Simulation summary

- Sn₆Se₃S₂ [C2/m]: PET-OMAD-S (machine-learned potential) (remark: doubtful: the cell and its end members may not have kept one structure) energy of mixing from Sn6S5 and Sn6Se5 in the C2/m structure -4.576 meV/atom